LiRhSe2 (10-10) (P-3m1), 6.5 Å film by DFT (r2SCAN) => surface energy σ 0.80 J m-2
La2Ni (110) (C2/m), 3.5 Å film by hybrid DFT (HSE06) (remark: doubtful: it includes the strain energy of another functional's geometry) => surface energy σ 0.83 J m-2
TiTa5 (P21/m), (010) surface, 9.2 Å film by PET-MAD-S 1.6 (machine-learned potential) => surface energy σ 2.45 J m-2
Ga2InRhSc4 (10-10) (R-3m), 5.5 Å film by DFT-PBEsol (remark: doubtful: this method may have relaxed the cell to another structure than the given one) => surface energy σ 1.42 J m-2
TiZn3 (0001) (P6_3/mmc), 6.4 Å film by DFT (LDA) (remark: doubtful: it includes the strain energy of another functional's geometry) => surface energy σ 1.77 J m-2
Cu2RhTi (100) (I4/mmm), 3.6 Å film by WC => surface energy σ 2.39 J m-2
HKSn (010) (P2_1/m), 9.2 Å film by hybrid DFT (HSE06) => surface energy σ 0.43 J m-2
CdCl6InTi (11-20) (P312), 6.6 Å film by DFT (r2SCAN) => surface energy σ 0.14 J m-2
AsLaS (010) (Pnma), 7.9 Å film by r2SCAN+D3(BJ)-ATM => surface energy σ 1.08 J m-2
CoCrV2 (110) (P4/mmm), 4.1 Å film by DFT-PBEsol => surface energy σ 2.83 J m-2
Ag4Au (001) (I4/mmm), 10.3 Å film by r2SCAN+SOC (remark: doubtful: it includes the strain energy of another functional's geometry) => surface energy σ 1.01 J m-2
AsP2Ta3 (11-20) (P-6m2), 6.6 Å film by DFT-PBEsol => surface energy σ 2.62 J m-2
BaC2Mn2 (101) (I4/mmm), 10.2 Å film by DFT (LDA) (remark: doubtful: it includes the strain energy of another functional's geometry) => surface energy σ 2.01 J m-2
C4TaW2Zr (010) (P2_1/m), 7.8 Å film by SevenNet-0 (machine-learned potential) => surface energy σ 2.38 J m-2
CoNi5 (P2/m), (001) surface, 18.0 Å film by DFT-PBEsol => surface energy σ 2.23 J m-2
rhombohedral Ni3Se2 (0001), 14.2 Å film by DFT (r2SCAN) => surface energy σ 1.31 J m-2